Calculated properties

* AlScAs2 [R-3m]: optB86b-vdW (remark: doubtful: it includes the strain energy of another functional's geometry) E_f -0.75 eV per atom
* FeB-type TiSi: r²SCAN (remark: doubtful: it includes the strain energy of another functional's geometry) E_f -0.79 eV per atom [expt.: formation enthalpy -39.2 kcal/mol, or -0.85 eV/atom (298 K)]